{"compound": "Li2NaTa3O9", "space_group": "P-3m1", "method": "r2SCAN", "heat of formation [eV atom⁻¹]": -2.82}
{"compound": "Sc2S3", "space_group": "Pnma", "measured": "Sc2S3 (Fddd): formation enthalpy -1171.5 kJ/mol (298 K)", "method": "HSE06", "heat of formation [eV atom⁻¹]": -2.04}